[r2SCAN+SOC] Rb3ReH6 [Fm-3m]: DOS within ~0.2 eV of EF = 0.317 states/eV per atom, largest atomic spin magnetic moment = 1.815 Bohr magnetons, largest absolute orbital contribution to an atom's magnetic moment = 0.554 Bohr magnetons
[SevenNet-l3i5 (machine-learned potential)] Cs2ScTe4Y [P-3m1]: incompressibility = 27 GPa
[DFT (PBEsol)] Be4FeGe [F-43m], on the lattice of Be4FeSi: incompressibility = 204 GPa
[DFT (r2SCAN)] Co3MnNi12 [P4/mmm] (remark: doubtful: the cell isn't fully relaxed): formation enthalpy = -0.05 eV/atom